We ran HSE06 (partly with r2SCAN force constants) + T-matrix and Boltzmann transport on interstitial B in diamond cubic Si (Fd-3m) (charge -1, no free-carrier scattering, 1e20 defects/cm³, 300 K, relaxation-time approximation) (remark: the same calculation in r2SCAN missed its lab check on dopants that give free carriers; rough, as its electronic state depends on the k-points) and found that its frequency up to which the spectral thermal conductivity integrates to 50% of κ$_{lat}$ is 1.5 THz and its Λ$_{ph}$ at 50% cumulative κ$_{ph}$ is 1900 nm.